Computed values

We ran LAK on r2SCAN geometries on an O atom (bonded to 2 In and 1 Ga; 2.65 Å from the defect) at interstitial H (charge -1; as H on metal; nearest metals Zn at 1.6 Å, Zn at 2.0 Å, In at 2.7 Å, Ga at 2.8 Å and Zn at 3.1 Å) in a-InGaZnO4 (cooling rate 270 K/ps) (remark: such values missed their lab check; a learned potential made the glass; usually not the lowest form at this charge; includes a lasting rearrangement of the glass) and found that its ¹⁷O C_Q is 4.09 MHz.